{"compound": "the reaction CH2CHC(C)O* + O* → CHCHC(C)O* + OH* on Mo(321)", "method": "harmonic transition-state theory on RPBE//rev-vdW-DF2", "base-10 logarithm of the per-site forward rate constant in s⁻¹ at 200 °C and unit coverages": -2.0, "base-10 logarithm of the per-site forward rate constant in s⁻¹ at 300 °C and unit coverages": 0.5, "base-10 logarithm of the per-site forward rate constant in s⁻¹ at 400 °C and unit coverages": 2.3, "log10 k_b (s⁻¹ per site, unit coverages) at 300 °C": 3.6}
{"compound": "the reaction cyclo[C(CHCH2)CHCHCHCHCH]* → cyclo[C(CHCH)CHCHCHCHCH]* + H* on Ru(10-15)", "method": "harmonic transition-state theory on r2SCAN+rVV10//rev-vdW-DF2", "remark": "the same calculation in rev-vdW-DF2 missed its lab check on barriers", "200 °C forward rate constant, log10(k/s⁻¹)": 8.2, "300 °C forward rate constant, log10(k/s⁻¹)": 9.0, "400 °C forward rate constant, log10(k/s⁻¹)": 9.5, "log10 k_b (s⁻¹ per site, unit coverages) at 300 °C": 6.3, "log10 γ at 300 °C, γ = reaction probability per gas-surface collision": 0.0}
{"compound": "*CH2CCHCH + *O → *CH2CCHC + *OH on Rh(111)", "method": "harmonic transition-state theory on optB88-vdW//rev-vdW-DF2", "remark": "the same calculation in rev-vdW-DF2 missed its lab check on barriers", "base-10 logarithm of the per-site forward rate constant in s⁻¹ at 200 °C and unit coverages": -0.3, "base-10 logarithm of the per-site forward rate constant in s⁻¹ at 300 °C and unit coverages": 2.1, "base-10 logarithm of the per-site forward rate constant in s⁻¹ at 400 °C and unit coverages": 3.7, "log10 k_b (s⁻¹ per site, unit coverages) at 300 °C": 4.4}
{"compound": "CHOH* → HCO* + H* on Ir(211)", "method": "harmonic transition-state theory on rev-vdW-DF2", "remark": "this method missed its lab check on barriers", "200 °C forward rate constant, log10(k/s⁻¹)": 7.7, "300 °C forward rate constant, log10(k/s⁻¹)": 8.7, "400 °C forward rate constant, log10(k/s⁻¹)": 9.4, "log10 k_b (s⁻¹ per site, unit coverages) at 300 °C": 2.7}